Computed values

amorphous HfO2 with 6.7 OH/nm², reaction O-H* + Ru(tmm)(CO)3 → O-Ru(CO)3(tmm·H)* (Ru(tmm)(CO)3 = tricarbonyl(trimethylenemethane)ruthenium) at a full inhibitor layer of acetylacetone (enol) (bound by Hacac + OH* → C5H7O2* + H2O; 3.3 per nm²), less one molecule per cell,, 1.19 nm² cell / ωB97M-V//r2SCAN+rVV10 (remark: not checked against measurements; one patch of a glass that a learned potential made) / E(adsorbed products) − E(separated reactants) 0.69 eV
elementary step O3* → O2* + O* on O-covered Rh(111) with 9.9 preadsorbed O atoms per nm², 1.01 nm² cell / rev-vdW-DF2 (remark: not checked against measurements; the layer rearranges into a higher form than its reference, and a lower one may exist; it may split as it lands; the search may have missed a lower arrangement of the layer) / reaction energy for separately adsorbed reactants and products -1.34 eV
reaction Ru(hfac)2* → Ru(hfac)* + hfac* on Ru(0001), hfac: hexafluoroacetylacetonate / optB88-vdW//rev-vdW-DF2 (remark: this method puts whole depositions too far uphill) / reaction energy for separately adsorbed reactants and products 0.44 eV
hydroxylated α-cristobalite SiO2(101) with 4.9 single silanols per nm², reaction O-AlMe2* + H2O + H2O → O-AlMe(OH)* + CH4 + H2O (co-reactant's ligand exchange; following O-H* + AlMe3 → O-AlMe2* + CH4; the grafted Al is bonded to one O and one OH of the surface), 1.63 nm² cell / RPBE//r2SCAN+rVV10 (remark: not checked against measurements) / reaction energy from separated reactants to separated products -1.55 eV / reaction energy from separated reactants to separated products, best site found -1.82 eV / reaction energy excluding product desorption (separated reactants to adsorbed products) -1.54 eV / desorption energy E_des of both volatile products -0.02 eV
the reaction Mo(NH)(PF3)2* → MoN(PF3)2* + H* on Mo/N-terminated β-Mo2N(001) / optB88-vdW//rev-vdW-DF2 (remark: this method puts whole depositions too far uphill) / reaction energy for separately adsorbed reactants and products 0.27 eV
surface step TiHI3* + H* → TiI3* + H2* on γ-TiAl(110) terminated by Al / r2SCAN+rVV10//rev-vdW-DF2 (remark: this method puts whole depositions too far uphill; the slab's lower magnetic state isn't used) / reaction energy for separately adsorbed reactants and products 1.15 eV
amorphous Si3N4 with 4.3 NH2 and 4.3 NH per nm², reaction N-H* + BCl3 → N-BCl2* + HCl, 1.16 nm² cell / optB88-vdW//r2SCAN+rVV10 (remark: not checked against measurements; its edge-sharing tetrahedra may be unusually reactive; one patch of a glass that a learned potential made; the adsorbed by-product has given its proton to another atom; the slab has a lower form) / E(adsorbed products) − E(separated reactants) -1.47 eV / product desorption energy 0.84 eV
dissociation of adsorbed C2H5 into adsorbed C2H4 and H on Ni(111) / rev-vdW-DF2 (remark: not checked against measurements) / reaction energy for separately adsorbed reactants and products -0.36 eV
Si(100)-(2×1), with one Cl on each dimer atom, etch step (*Si)SiCl3 + HCl(g) → *SiH + SiCl4(g) (HCl breaking the last Si-Si back bond; once the site has reacted with 2 Cl2; Ge in place of one of the site's Si neighbours), 1.18 nm² cell / HSE06-D3(BJ)//r2SCAN+rVV10 (remark: not checked against measurements; includes the strain of a crowded layer; other bonds change too) / reaction energy from the separated reactants to the separated products -2.64 eV / E(adsorbed products) − E(separated reactants) -3.05 eV / desorption energy (E_des) of the gas-phase product 0.41 eV
the reaction CH3OH* + Cl* → CH3O* + HCl* on Mo(110) / r2SCAN+rVV10//rev-vdW-DF2 (remark: not checked against measurements) / reaction energy for separately adsorbed reactants and products 0.99 eV
reaction Ir(C2H4)(acac)* → Ir(acac)* + C2H4* on Ir(211), acac: acetylacetonate / optB88-vdW//rev-vdW-DF2 (remark: this method puts whole depositions too far uphill) / reaction energy for separately adsorbed reactants and products -0.34 eV
H-terminated Si0.5Ge0.5(001)-(2×1) apart from the reaction site, pseudomorphically strained to Si (−2.0%), reaction Cl* + H* → HCl(g) (recombinative desorption) at the two atoms of one dimer (Si-Cl and Ge-H), 2.36 nm² cell / rev-vdW-DF2//r2SCAN+rVV10 (remark: not checked against measurements; one random arrangement of the alloy) / energy change of reaction, final state = separated products 2.24 eV